Computed values

| crystal | symmetry | case | method | remark | result |
|---|---|---|---|---|---|
| cubic Co (cobalt) | Fm-3m | Mn-H pair (Mn on Co's site and interstitial H), 108-site supercell, 3.95 Å apart, sharing 1 host neighbour, H beside 6 Co | DFT-r2SCAN | not checked against measurements; r2SCAN overstates cobalt's moment | binding energy (positive if they attract) 0.010 eV |
| layered hexagonal (held flat) AlN with Mg on 8.33% of the cation sites and Si on 8.33% of the cation sites | - | clamped to the wurtzite phase's (0001) plane at -2% biaxial strain, one quasi-random Al40Mg4Si4N48 cell | DFT (LDA) | not checked against measurements | lattice constant a 3.032 Å; lattice constant c 4.487 Å |
| amorphous InGaZnO_x (In/Ga/Zn molar ratio 2/3/1) | - | Ga atom (bonded to 4 O; 2.50 Å from the defect) at an O vacancy holding two H (charge +2; as one H on metal and a hydroxyl; the missing O was bonded to 1 In and 2 Ga; nearest metals Ga at 1.8 Å, In at 2.2 Å, Ga at 2.5 Å, Ga at 3.4 Å and Ga at 3.8 Å) | DFT-r2SCAN | not checked against measurements; a learned potential made the glass; without the cell's charged background, about 0.2 eV higher per unit of positive charge; with the core hole its sign may differ | initial-state Ga 1s binding-energy shift (relative to its element's mean in the defect-free film) 0.00 eV; initial-state Ga 1s binding-energy shift (relative to the same atom without the defect) 0.22 eV |
| Mo transport along the (11-21)/[1-100] symmetric tilt grain boundary in hexagonal close-packed Ru | - | - | RPBE | the same calculation in r2SCAN missed its lab check | segregation energy from its most stable site in bulk Ru (negative if bound) -0.15 eV |